First-principles data

* AsF6O2Pt (Cmmm): rVV10 E_f -1.14 eV atom⁻¹
* GeSbS3 (R3m): PET-OMAD-S (machine-learned potential) (remark: doubtful: it includes the strain energy of another functional's geometry) E_f -0.20 eV atom⁻¹
* BaGe2PtSn (I4mm): WC (remark: doubtful: it includes the strain energy of another functional's geometry) E_f -0.71 eV atom⁻¹
* CsLaSe2O8 (P-3m1): PBEsol E_f -1.61 eV atom⁻¹
* HfSe2TaTe2 (P-3m1): HSE06 (remark: doubtful: it includes the strain energy of another functional's geometry) E_f -0.97 eV atom⁻¹
* Cu2Ga2Al (P-3m1): PET-OMat-S (machine-learned potential) E_f -0.09 eV atom⁻¹
* Cl6GaTl (R-3): BLYP E_f -0.83 eV atom⁻¹
* Cd2GaPd (Fmmm): r²SCAN E_f -0.20 eV atom⁻¹
* C2TaW2 (Immm): r²SCAN E_f -0.22 eV atom⁻¹
* CdHfN2 (P3m1): SevenNet-0 (machine-learned potential) E_f -0.79 eV atom⁻¹
* BaO6Sr2Zn3 (C2): r²SCAN E_f -2.28 eV atom⁻¹
* Co2IrLa (C2/m): SevenNet-0 (machine-learned potential) E_f -0.17 eV atom⁻¹
* BCo3Ti (Pm-3m): BEEF-vdW E_f -0.28 eV atom⁻¹
* S3SnSr (Pnma): PET-OMAD-S (machine-learned potential) E_f -1.08 eV atom⁻¹
* C2N2NbW3 (Pmm2): HSE06 (remark: doubtful: it includes the strain energy of another functional's geometry) E_f -0.36 eV atom⁻¹
* GaLuTi (P4/nmm): r2SCAN+SOC E_f -0.48 eV atom⁻¹